Computed values

1. Ca₂Cu₃NiAs₄ (calcium copper nickel arsenide) (space group P-4m2), neutral Cu monovacancy (5-fold site), 30-atom cell, μi = μi(pure element): r2SCAN ΔEf 0.20 eV
2. SnGeSi (space group I-4m2), neutral Si monovacancy (next to 4 Ge), 30-atom cell, μi = μi(pure element): HSE06 (remark: doubtful: it includes the strain energy of another functional's geometry) ΔEf 3.04 eV
3. Co-Cu-Al compound CoCuAl₂ (space group Fm-3m), neutral Al on the Co site, 32-atom cell, μi = μi(pure element): PET-OMat-S (machine-learned potential) ΔEf 1.77 eV
4. Ti-Cu-In compound TiCu₉In₂ (space group C2/m), neutral In monovacancy, 36-atom cell, μi = μi(pure element): PBEsol ΔEf 1.49 eV